{"compound": "TiGaSb", "space_group": "Fdd2", "system": "(100) surface, 7.9 Å film", "method": "PET-OMat-S (machine-learned potential)", "specific surface energy [J m⁻²]": 1.09}
{"compound": "TiAl3O6", "space_group": "R3", "method": "r2SCAN", "remark": "doubtful", "density of states within about 0.4 eV of the Fermi energy [states/eV per atom]": 0.269, "spin polarization ratio near the Fermi energy [%]": 99.98}
{"compound": "alpha′-Ag3In", "space_group": "Pm-3m", "system": "(111) surface, 12.2 Å film", "method": "PW91", "density of states within about 0.2 eV of the Fermi energy [states/eV per atom]": 0.366}
{"compound": "Ge2Sc3SbSe4Te4", "space_group": "C222", "method": "PBE", "enthalpy of formation [eV atom⁻¹]": -0.73}
{"compound": "GaP", "space_group": "R-3m", "system": "(11-20) surface, 3.9 Å film", "method": "PBE+D3(BJ)", "specific surface energy [J m⁻²]": 0.93, "expt.": "GaP (zinc-blende, F-43m): surface energy 1.9 J/m² ((110) face)"}
{"compound": "MoReS4", "system": "nanosheet", "method": "PBE", "work function φ [eV]": 4.50}
{"compound": "ordered In0.5Ga0.25Al0.25As", "space_group": "R3m", "system": "neutral In-site vacancy (site 2 of 2), 32-atom supercell, elemental reference states", "method": "LDA", "remark": "doubtful: it includes the strain energy of another functional's geometry", "formation energy E_f [eV]": 3.16}
{"compound": "(11-20) CdBe4S3Se2 surface", "space_group": "R3m", "system": "film thickness 5.4 Å", "method": "r2SCAN+D4", "computed band-gap energy [eV]": 2.89}
{"compound": "In", "space_group": "Fm-3m", "method": "r2SCAN", "density of states within about 0.4 eV of the Fermi energy [states/eV per atom]": 0.477}
{"compound": "(010) ordered Zr0.5Ti0.5Si2 surface", "space_group": "Amm2", "system": "film thickness 7.2 Å", "method": "PBE", "average nearest-neighbor distance ⟨d_NN⟩ [angstrom]": 2.501, "slab thickness between the outermost nuclei [angstrom]": 6.002, "shortest interatomic distance [angstrom]": 2.374}
{"compound": "HfSSe", "space_group": "Cm", "system": "sheet, 2 layers", "method": "LDA", "ionisation energy [eV]": 5.89}
{"compound": "O1-cobalt dioxide", "system": "nanosheet, 3-layer slab", "method": "PBE+D3(BJ)", "density of states within about 0.2 eV of the Fermi energy [states/eV per atom]": 0.765, "spin polarization ratio near the Fermi energy [%]": -75.39, "largest atomic spin magnetic moment [μB]": 0.742}
{"compound": "Ba2Li2CS", "space_group": "P-6m2", "method": "PBE0@PBE", "computed band-gap energy [eV]": 1.73}
{"compound": "(11-20) ordered Ga0.5Al0.5As surface", "space_group": "P3m1", "system": "film thickness 8.0 Å", "method": "PET-OMat-S+D3(BJ) (machine-learned potential)", "specific surface energy [J m⁻²]": 0.81}
{"compound": "HfSeTe", "space_group": "P3m1", "system": "neutral Se-on-Te antisite, supercell of 27 atoms", "method": "r2SCAN+D3(BJ)", "average outward displacement of the defect's nearest neighbors [angstrom]": -0.030, "maximum host-atom displacement Δr_max [angstrom]": 0.038}
{"compound": "Ta2NbCN2", "space_group": "Amm2", "system": "Zr incorporated on the Ta sublattice, 25% Zr-doped", "method": "PBEsol", "density of states within about 0.4 eV of the Fermi energy [states/eV per atom]": 0.335}